Calculated properties

| Formula | System | Theory | Remark | E_B of occupied level 17 (numbered from the HOMO, degenerate levels grouped) [eV] | E_B of occupied level 18 (numbered from the HOMO, degenerate levels grouped) [eV] | E_B of occupied level 19 (numbered from the HOMO, degenerate levels grouped) [eV] | E_B of occupied level 20 (numbered from the HOMO, degenerate levels grouped) [eV] | E_B of occupied level 21 (numbered from the HOMO, degenerate levels grouped) [eV] | E_B of occupied level 22 (numbered from the HOMO, degenerate levels grouped) [eV] |
|---|---|---|---|---|---|---|---|---|---|
| gaseous Si(NMe2)3(OMe) | name: tris(dimethylamino)(methoxy)silane | G0W0@ωB97X-D3(BJ)//ωB97X-D3(BJ) | not checked against measurements | 20.1 | 20.9 | 22.5 | 22.8 | 27.5 | 30.8 |